r2SCAN gives the 90° Shockley partial dislocation on the basal plane in hexagonal C1 Si1 in No. 186 (4H polytype, Burgers vector 1/3⟨1-100⟩, line along ⟨11-20⟩, glide plane (0001), core structure: glide set, with the single-period reconstruction, dipole array with cores 19 Å apart) (remark: not checked against measurements) a shortest Si-C bond length at the Si core of 1.84 Å, a max. Si-C bond length, Si core of 2.02 Å and a d_Si-Si (Si core) of 2.39 Å.